With phonons alone in PBEsol, at 300 K, we obtain for Y₂CoRuGa (Imm2) an electron mean free path λ (300 K) of 4.9 nm.